DFT results

Crystal	Symmetry	System	Method	Remark	Result
ordered Hf₀.₅Zr₀.₅O₂	Pc	Sc dopant on a Hf site, ordered phase of the alloy, minimum-energy defect configuration at each q	r2SCAN	not checked against measurements	lowest eigenvalue of the elastic dipole tensor in charge state -1, with the Fermi level at the VBM (positive for lattice expansion) -1.2 eV; intermediate principal value of the elastic dipole tensor (positive = expansive) for charge state -1, Fermi level at the VBM 2.4 eV; P_max(q = -1, E_F = E_VBM), largest eigenvalue of the elastic dipole tensor (positive = expansion) 2.8 eV
antipolar orthorhombic (Pbca) Hf₀.₅Zr₀.₅O₂ doped with 6.25 cat.% Al, charge-compensated by oxygen vacancies on 1.56% of the O sites	-	lattice-matched to the polar phase's (111) plane under +2% biaxial strain, own minimum-energy orientation, cation disorder from a single Hf₁₅Zr₁₅Al₂O₆₃ SQS	r2SCAN+rVV10	-	cell volume normalized per cation site 33.69 Å³; average in-plane normal stress, (σ_1 + σ_2)/2, tension positive 6.8 GPa
[Ta(SO₃)(OH)₃(H₂O)]⁰(aq)	-	distorted octahedral, singlet, ligand bound by 2 O; ligand, in any protonation state: sulfite	ωB97M-V/SMD//B3LYP-D4 with no outer waters	-	Ta partial atomic charge (IAO) 1.98 e; intrinsic atomic orbital (IAO) charge of the SO₃ ligand -1.15 e; average OH ligand charge (IAO) -0.34 e; sum of IAO atomic charges over the coordinated water molecule 0.18 e; most positive H atomic charge (IAO) 0.444 e
alpha-quartz SiO₂	P3₂21	H at an interstitial site complexed with the O self-interstitial, 0 charge state, S = 1/2, symmetry close to C1	HSE06	-	summed spin population Σρ(H) 0.01 electrons; summed spin population Σρ(O) 1.00 electrons; summed spin population Σρ(Si) -0.01 electrons
ScSi	Cmcm	no deviation from stoichiometry	PBEsol + transition-state theory with r2SCAN vibrations	the same calculation in r2SCAN missed its lab check on diffusion in compounds; a lower path may exist	diffusion activation energy Q of Si along [010] for net transport, not tracer diffusion, at 300 °C 4.97 eV; log10 of the mass-transport (non-tracer) diffusion coefficient of Si along the b axis in cm²/s at 100 °C -66.0; log10 of the mass-transport (non-tracer) diffusion coefficient of Si along the b axis in cm²/s at 300 °C -42.5; log10 of the mass-transport (non-tracer) diffusion coefficient of Si along the b axis in cm²/s at 400 °C -36.1
oxygen vacancy complexed with NH in the vicinity of the SiO₂/InGaZnO₄ interface (both amorphous, model 2)	-	distance from interface 1 into the amorphous SiO₂: 0.4 Å	HISS	one site in one model; includes a wider rearrangement of the stack; not checked against measurements	binding energy of NH at the defect relative to a free NH radical (positive if bound), same charge 0 before and after 5.01 eV; energy gain upon attaching a gas-phase NH radical (E_F − E_VBM = 0 in amorphous InGaZnO₄) 0.79 eV; binding energy relative to an isolated NH radical (positive if bound) with the Fermi level at midgap of amorphous InGaZnO₄ 4.34 eV; E_bind relative to a free NH radical (Fermi energy at the CBM of amorphous InGaZnO₄, positive for exothermic binding) 5.01 eV
amorphous mixed oxide of indium, gallium and zinc in the atomic proportions 3:2:1	-	O atom (bonded to 2 In and 1 Ga; 2.04 Å from the defect) at interstitial H (charge -1; as a hydroxyl; nearest metals Ga at 2.4 Å, In at 2.8 Å, In at 2.9 Å, In at 3.1 Å and Ga at 3.1 Å)	r2SCAN	such values missed their lab check; a learned potential made the glass; metals trap two of the electrons, and in HSE06 such forms are almost never as stable as charge +1; includes a lasting rearrangement of the glass	¹⁷O quadrupolar coupling constant C_Q 5.04 MHz; asymmetry parameter η of the electric field gradient tensor 0.75
CoAl	Pm3̄m	suspended 0.93 nm diameter [110]-oriented nanowire, modeled as a periodic Al₁₂Co₁₂ cell of 24 atoms	RPBE on rescaled PBEsol geometries	-	Fermi-level DOS per atom 0.764 states/(eV atom)
hexafluorobutadiene adsorbed on bare Ru(0001)	-	coverage 0.99 per nm², intact	vdW-DF2	the same calculation in r2SCAN+rVV10 missed its lab check	energy of adsorption, negative when adsorption is favorable -1.48 eV
splitting of SiClN(CH₃)₂* into N(CH₃)₂* and SiCl* on the TaSi₂(101̄2) surface with silicon as the outermost layer	-	-	rev-vdW-DF2	not checked against measurements	surface reaction energy ΔE, each adsorbate in its own cell -0.21 eV
ZrRhGe	Pnma	r2SCAN structure, axes b < a < c	r2SCAN+SOC + Boltzmann transport with a constant mean free path	not checked against measurements	transverse orbital magnetoresistance Δρ/ρ at Bλ = 100 T nm (averaged over three axes) 1.8 %; transverse orbital magnetoresistance Δρ/ρ at Bλ = 1000 T nm (averaged over three axes) 39 %; orbital Δρ/ρ (B ∥ I, three-axis average, Bℓ = 100 T nm) 0.36 %; orbital Δρ/ρ (B ∥ I, three-axis average, Bℓ = 1000 T nm) 10 %
amorphous InGaZnO₄ (a-InGaZnO₄)	-	O atom (neighbours Ga at 1.82 Å (which has 4 O), Zn at 1.91 Å (4 O), Zn at 2.01 Å (4 O); 3.04 Å from the defect) at an O vacancy holding one H (charge +1; as H on metal; the missing O was bonded to 1 Ga and 3 Zn; nearest metals Zn at 1.8 Å, Zn at 1.9 Å, Zn at 2.6 Å, Ga at 3.0 Å and In at 3.4 Å)	HSE06 ΔSCF on r2SCAN geometries	not checked against measurements; a learned potential made the glass; without the cell's charged background, about 0.2 eV higher per unit of positive charge	ΔBE(O 1s) relative to the O mean in the defect-free film -0.46 eV